First-principles data

Task: estimate the r²SCAN on HSE06 geometries result for the Va_Ga–Va_N pair in gallium(III) nitride (charge +3, spin 3/2, about Cs symmetry, nucleus: Ga with 4 N at 1.93 to 1.95 Å, 1.94 Å from the atom with the most spin, mean of 2 alike) (remark: a state with opposed spins is lower; the ground state is unsure).
Answer: C_Q(⁶⁹Ga) 12.2 MHz and spin density integrated over the atom's Voronoi cell -0.006 electrons